DFT results

At the mTASK level, TaWIr3Co3 (Amm2) shows a net magnetic moment of 0.39 μB per atom.
According to r2SCAN, CrMnRu2 (C2/m, #12) has a net magnetic moment of 1.31 μB per atom.
According to vdW-DF2, Co2Ag3Cu3 (C2/m, #12) has a net magnetic moment of 0.38 μB per atom.
At the PBEsol+SOC level, Mg3Pr (110) (Fm-3m, #225) (5.2 Å film) shows a net magnetic moment of 0.65 μB per atom.